compound, space group, system, theory, remark, result
HfOs₂ Laves phase, -, -, DFT (PBEsol), -, electronic DOS in a window of about ±0.4 eV centered on the Fermi energy 0.866 states/eV per atom
GaAl₃As₄, "Pm, No. 6", -, DFT (PBE), doubtful: it includes the strain energy of another functional's geometry, relative energy vs. the Cm ordering with 42% heteroatomic pairs -0.189 meV per atom
Cu3HgC, Pm-3m, +1.2% biaxial strain in the (001) plane, DFT (r2SCAN), doubtful, electronic DOS in a window of about ±0.2 eV centered on the Fermi energy 0.292 states/eV per atom
ScB₃O₆, "C2, No. 5", -, hybrid DFT (HSE06), -, calculated band gap E_g 6.18 eV